{"formula": "fluorinated monoclinic HfO2(-111) surface at a F coverage of 18.3 nm⁻²", "case": "reaction Hf* + 4 F* + 3 Hacac(g) → Hf vacancy + HfF(acac)3(g) + 3 HF(g) at a top Hf atom (originally bonded to 6 F; already out on the surface, 6.3 Å from its lattice site), restructured surface, 1.31 nm² supercell", "xc": "ωB97M-V//r2SCAN+rVV10", "remark": "r2SCAN+rVV10 missed its lab check on which materials etch; the surface has many rebuilt forms, and lower ones may exist; the surface is metastable, as it has a lower form", "ΔE_overall per atom removed [eV]": 2.03}